First-principles data

CrRh3Pt2 (Cmmm) by r2SCAN meta-GGA → N_3d(EF) of Cr in states/(eV·Cr atom) 0.99, N_4d(EF) of Rh in states/(eV·Rh atom) 1.27, N_5d(EF) of Pt in states/(eV·Pt atom) 0.94
rhombohedral Fe₈GaZr₃ (R3m, #160) by r2SCAN meta-GGA (remark: metallic, and in good metals electrons carry most of the heat) → Pugh ratio (K/G) 1.92, longitudinal wave velocity 5.59 km s⁻¹, transverse speed of sound 3.10 km s⁻¹, Debye velocity 3.45 km s⁻¹, Debye temperature TD 423 K, minimum lattice thermal conductivity 1.1 W/(m K)
Ca2Au2InAl3 (Cm) by r2SCAN meta-GGA (remark: metallic, and in good metals electrons carry most of the heat) → Pugh ratio (K/G) 1.63, longitudinal wave velocity 4.43 km s⁻¹, transverse speed of sound 2.58 km s⁻¹, Debye velocity 2.86 km s⁻¹, Debye temperature TD 309 K, minimum lattice thermal conductivity 0.70 W/(m K)
orthorhombic O₈P₂Ta (Pnma, #62) by r2SCAN shifted to the HSE06 gap → limiting efficiency of a 0.5-micrometre-thick solar cell based on the direct absorption spectrum 30.9 %
Pd8PtBi2 (Immm) by r2SCAN meta-GGA → volume-normalized absorption cross section of a small nanosphere in water (400–700 nm) 17 μm²/μm³, volume-normalized absorption cross section of a small nanosphere in water (700–1350 nm) 3.6 μm²/μm³
triclinic CsMnS₃ (P-1, #2) by r2SCAN+rVV10 → theoretical energy gap Eg in the insulating spin channel 1.59 eV
tetragonal As₂CaRb₂Sr (P-4m2, #115) by r2SCAN+rVV10 → energy separation between the two highest valence bands 0.00 eV
KFeRhS3 (P21/m) by r2SCAN meta-GGA → Rh-site Vzz 1.36 ×10²¹ V/m², (Vxx − Vyy)/Vzz at the Rh site 0.70
trigonal I₆LiRbTe (P312, #149) by r2SCAN+rVV10 → volume 43.4 Å^3/atom
monoclinic Ca₃In₂Pd₄ (C2/m, #12) by r2SCAN meta-GGA → resistivity × MFP, worst axis 25.8 ×10⁻¹⁶ Ω m²
clinopyroxene FeGe₂NaO₆ by r2SCAN+U → Ge-site Vzz -6.22 ×10²¹ V/m², (Vxx − Vyy)/Vzz at the Ge site 0.45, magnitude of CQ(Ge) 29.5 MHz, highest ν_NQR(Ge) 4.83 MHz
tetragonal CaCoMg₁₄O₁₆ (P4/mmm, #123) by r2SCAN+U shifted to the HSE06 gap → long-wavelength refractive index 1.73, clamped-ion dielectric permittivity ε(∞) 2.99, 589 nm refractive index 1.75, birefringence Δn at long wavelengths 0.011, Δn at 589 nm 0.013, constringence 58